crystal, space group, system, functional, DOS near EF (about ±0.4 eV) [states/eV per atom]
Ta2W2Mo3P7, P3m1, -, LDA, 0.358
Ti2TaAg3Al6, #107, "neutral Ta antisite on the Ag site (Ta_Ag) (next to 6 Ag, 2 Al and 4 Ti), 48-atom supercell", GGA-PBEsol, 0.669